Simulation summary

Formula	Space group	Method	Hill shear modulus [GPa]	E_VRH [GPa]	c11 [GPa]	c12 [GPa]	c13 [GPa]	c33 [GPa]
TaCu3	P63/mmc	PET-OMat-S (machine-learned potential)	32.35	90.91	189.8	171.6	107.3	289.7